First-principles data

Formula & Space group & Theory & Mean atomic volume [A^3/atom] \\
\hline
Ca$_3$FeRuSe$_8$ & R3m & r²SCAN & 25.6 \\